Crystal, Symmetry, Case, Method, Remark, Result
amorphous Ga-Zn oxide (Ga:Zn = 2:1), -, nearest metal to an H on metal at an O vacancy holding two H (charge 0), HSE06 on r2SCAN geometries, such values missed their lab check; a learned potential made the glass, absolute ⁷¹Ga C_Q (mean of 4 sites where that metal is Ga) 20.7 MHz; minimum magnitude of C_Q(⁷¹Ga) over 4 such Ga sites 14.9 MHz; largest absolute ⁷¹Ga NQCC (C_Q) across 4 sites where that atom is Ga 26.9 MHz; 1σ dispersion of the absolute quadrupole coupling constant C_Q of gallium-71 over 4 sites occupied by gallium 5.1 MHz
interstitial H in amorphous In-Ga-Zn oxide (In:Ga:Zn = 2:2:1), -, "Fermi level at the conduction band minimum, against ½H2", DD-PBE0, "a learned potential made the glass; the activation energy is too high, to judge by measurements", "standard deviation across samples of the minimum formation energy plus long-range diffusion barrier, charge +1 0.11 eV"
gaseous SnCl2I, -, name: dichloroiodotin, CCSD(T)//ωB97X-D3(BJ), "not checked against measurements; probably a little low, as the bonds to iodine come out too short", EA_v 3.29 eV; vertical detachment energy (VDE) of the anion 4.37 eV
amorphous Al2O3 with 7.2 F per nm², -, "reaction Al* + 3 F* + 3 SiI4(g) → Al vacancy + AlI3(g) + 3 SiFI3(g) at a top Al atom (originally bonded to 2 O and 2 F), 1.11 nm² cell", rev-vdW-DF2//r2SCAN+rVV10, "r2SCAN+rVV10 missed its lab check on which materials etch; one patch of a glass that a learned potential made; the surface is metastable, as it has a lower form", total reaction energy per atom removed 2.27 eV
F⁻ attack on a SiH(SiH3)2-GeH3 cluster representing SiGe with Si–Ge bond rupture in aqueous medium, -, "3 further explicit waters, etchant at 1 mol/L, an alternative to the lowest path found, direct path with no adduct", r2SCAN-D4/SMD//B3LYP-D4, this method missed its lab check; ωB97M-V's barriers for Ge and SiGe are far above those from measured etch rates, activation free energy at 25 °C (largest rise from the reactants or any earlier minimum) 94.0 kJ/mol
MgO(100) (clean surface), -, "Cl atom (bonded to Mo) of intact adsorbed MoO2Cl2, coverage 0.71 per nm²", PBEsol ΔSCF on r2SCAN+rVV10 geometries, "its lab check passed, but had no case like this; a bond of the surface opens; less sure, as electrons probably drifted into a level that the hole pulls down", Cl 2p3/2 core-electron binding energy (CEBE) from the adsorbate-free substrate's vacuum level on a scale anchored to one measured line 203.21 eV
otherwise H-covered Si(001)-2×1, -, "reaction SnCl2(g) → SnCl2* (addition to dangling bonds; the Sn atom bridges the two sites) at the two atoms of one dimer (bare Si and bare Si), 2.36 nm² cell", HSE06-D3(BJ)//r2SCAN+rVV10, not checked against measurements, reaction energy ΔE (separated reactants → product) -1.65 eV
an O vacancy near the interface of monoclinic HfO2(001) on amorphous SiO2, -, "5.9 Å into the monoclinic HfO2 from interface 1, at a site bonded to 3 Hf", HISS, one site in one model; shallow levels aren't counted, equilibrium defect charge state for E_F at the monoclinic HfO2 VBM 2 e; most stable charge state with the Fermi level at the conduction-band minimum of monoclinic HfO2 -2 e
amorphous Ta2O5, -, "one Ar atom, at one cell's lowest site, centred 2.35 Å from the nearest atom of the undisturbed glass, closest contact Ar to O 2.63 Å", PBE0-D3(BJ) on r2SCAN+rVV10 geometries, not checked against measurements; a learned potential made the glass, "solution energy E_sol (gas-phase reference, negative = bound) 0.71 eV"
TiN, Fm-3m, "(9 -1 1) surface, unreconstructed, vicinal to (100), second lowest-energy edge termination in PBEsol at midway chemical potentials, whose least coordinated atom is Ti with 3 neighbours, with 0.5 fewer N atoms per period than the crystal and its terraces would have", LDA on rescaled PBEsol geometries, not checked against measurements, work function Φ 3.42 eV
bare C54-phase TiSi2(001), -, "F atom (bonded to Ti of the surface; one of 3 alike) of reacted hexafluorobutadiene (split into C4F3 (on Si and Ti) and 3 × F (on Ti)), coverage 0.64 per nm²", r2SCAN+rVV10, "the thin slab distorts; the surface is metastable, as it has a lower form; other products may be lower", F–Ti bond length to the surface 1.81 angstrom; z − z(top heavy atom of the adsorbate-free surface) 1.9 angstrom
NiSi, Pnma, Fe_Si center, PBEsol on r2SCAN geometries, not checked against measurements, solution energy of Fe relative to bulk Fe and bulk Si 2.02 eV
"methylated amorphous SiO2 as a model for SiOCH, with 2.8 Si–CH3 nm⁻² and 1.4 OH nm⁻²", -, "reaction O-H* + MoCp2H2 → O-MoH2(C5H5)* + CpH (MoCp2H2 = bis(cyclopentadienyl)dihydridomolybdenum), 1.45 nm² cell, gas at 10 Pa", transition-state theory on r2SCAN+rVV10, this method missed its lab check on sticking probabilities; one patch of a glass that a learned potential made; the slab may have a lower form, Arrhenius E_a of the reaction from the adsorbed state at 250 °C 1.77 eV; log10 of the prefactor of the reaction from the adsorbed state in s⁻¹ at 250 °C 11.6; log10[k(250 °C)/s⁻¹] for the adsorbed precursor state reacting -5.5; common logarithm of the rate coefficient for the reverse process (per second) at 250 °C 2.5; log10 of the reactive sticking probability at 250 °C -15.4
fcc Ir, Fm-3m, "Ti_Ir–V_Ir complex, in the lowest form on its migration path", RPBE, a rival form or path lies close; the same calculation in PBEsol missed its lab check, "lowest eigenvalue of the elastic dipole tensor (positive for lattice expansion) -11.4 eV; median of the three elastic dipole tensor eigenvalues (positive when the crystal tends to expand) -9.4 eV; P_1 (elastic dipole principal values ordered P_1 ≥ P_2 ≥ P_3, positive for dilatation of the crystal) -8.4 eV"
gas-phase reaction SiMe3(NHSiMe3) + H2O → SiMe2(NHSiMe3)(OH) + CH4, -, -, ωB97M-V//PBE0-D3(BJ), not checked against measurements; the barrier from the reactants' complex may be much higher, "H_TS − ΣH(separated reactants) at 298 K, one step 179.8 kJ/mol; apparent Gibbs free energy barrier of the single step at 298 K and 1 bar, relative to infinitely separated reactants 229 kJ/mol; apparent Gibbs free energy barrier of the single step at 500 K and 1 bar, relative to infinitely separated reactants 264 kJ/mol; apparent Gibbs free energy barrier of the single step at 700 K and 1 bar, relative to infinitely separated reactants 299 kJ/mol"
"AlN(0001) with 0.75 ML NH2 and 0.25 ML NH3 on the surface Al atoms, after the reaction N-H* + MoF6 → N-MoF5* + HF", -, "reaction MoF5* + H2 → MoHF4* + HF, 1.00 nm² cell, gas at 10 Pa", transition-state theory on ωB97M-V//r2SCAN+rVV10, not checked against measurements; a lower path may exist; the adsorbed by-product has given its proton to another atom; the polar slab has an unscreened field; the precursor's own reaction is doubtful; the reference surface relaxed to a lower form, common logarithm of the rate coefficient for the reverse process (per second) at 250 °C 6.8